Calculated properties

formula & space group & system & method & calculated band-gap energy [eV] \\
\hline
CdZnSiO4 & P2/m, No. 10 & - & HSE06 & 3.16 \\
Sc4In3N7 & I4/mmm, No. 139 & at 6 GPa & LDA & 0.32 \\
SrO2 & Pnma, No. 62 & +1.5% biaxial strain in the (010) plane, other dimensions held & DD-r²SCANH & 6.32 \\
GaInB6N8 & Pmm2, No. 25 & at 1 GPa & LMBJ & 1.72 \\
ordered NiTe0.5Se1.5 & Pm, No. 6 & - & rev-vdW-DF2 & 0.00 \\
Mn4Co5 & I4/mmm, No. 139 & +1.2% uniaxial strain along [100] & HSE06 & 0.00 \\
Hf2PdC & Cmcm, No. 63 & - & HSE06 & 0.00 \\
CsNa2TaSe3O & Cm, No. 8 & at 1 GPa & evGW0@r²SCAN & 4.80 \\